Simulation summary

tetragonal Co5Ga2Mn [I4/mmm, No. 139] (ε_biax = +2% in the (110) plane, all other strains zero) was studied in PET-OMat-S (machine-learned potential), where its energy relative to the unstrained cell equals 9.921 meV/atom and its mean in-plane stress, positive in tension equals 6.533 GPa.
Within PET-OMAD-S (machine-learned potential), monoclinic Hg5S3Se2 [Cm, No. 8] (uniaxially strained by +2.4% along [010], zero transverse strain) is found to have an energy relative to the unstrained cell of 3.790 meV/atom and a uniaxial stress, positive in tension of 1.879 GPa.
karrooite (MgO5Ti2) [Cmcm, No. 63] (ε_biax = +1.6% in the (010) plane, all other strains zero) was studied in DFT-r2SCAN, where its energy relative to the unstrained cell equals 6.725 meV/atom and its mean in-plane stress, positive in tension equals 6.182 GPa.
orthorhombic FeNb3Ru2Ti6 [Cmmm, No. 65] (uniaxially strained by -4.5% along [100], zero transverse strain) was studied in DFT-r2SCAN (remark: doubtful), where its energy relative to the unstrained cell equals 25.36 meV/atom.
rhombohedral AlAs4B3 [R3m, No. 160] (uniaxially strained by +3% along [1-100], zero transverse strain) was studied in MACE-MPA-0 (machine-learned potential), where its energy relative to the unstrained cell equals 6.633 meV/atom and its uniaxial stress, positive in tension equals 4.294 GPa.
AgPbSeF [P4/nmm] (+2% biaxial strain in the (001) plane, other dimensions held) was studied in PET-OMAD-S (machine-learned potential), where its energy relative to the unstrained cell equals 7.021 meV/atom and its mean in-plane stress, positive in tension equals 2.704 GPa.
Within PET-MAD-S 1.6 (machine-learned potential), hexagonal InNTi2 [P6_3/mmc, No. 194] ((10-10)-plane biaxial strain: -0.8%) is found to have an energy relative to the unstrained cell of 1.676 meV/atom and a mean in-plane stress, positive in tension of -2.274 GPa.
Mg2CoZn3 [R-3m] (+2.4% shear strain between [11-20] and [1-100]) was studied in MACE-MPA-0 (machine-learned potential), where its energy relative to the unstrained cell equals 1.124 meV/atom and its shear stress equals 0.971 GPa.
LiNbO3-type ZnSnO3 [R3c] (+1.5% biaxial strain in the (11-20) plane, other dimensions held) was studied in rigid-ion Morse (force field), where its energy relative to the unstrained cell equals 6.266 meV/atom and its mean in-plane stress, positive in tension equals 5.849 GPa.
Within CHGNet 0.3.0 (machine-learned potential), monoclinic Cd2Ge3O8 [C2/m, No. 12] (+2.4% strain applied along the [100] axis) is found to have an energy relative to the unstrained cell of 2.386 meV/atom and a uniaxial stress, positive in tension of 2.699 GPa.
Within DFT-PBEsol, BaSrNb4O12 [P2/m] (+2.4% biaxial strain in the (100) plane, other dimensions held) is found to have an energy relative to the unstrained cell of 13.31 meV/atom and a mean in-plane stress, positive in tension of 6.472 GPa.
Within MACE-MPA-0 (machine-learned potential), rhombohedral perovskite CuLaO3 ((0001)-plane biaxial strain: -1%) is found to have an energy relative to the unstrained cell of 1.918 meV/atom and a mean in-plane stress, positive in tension of -2.603 GPa.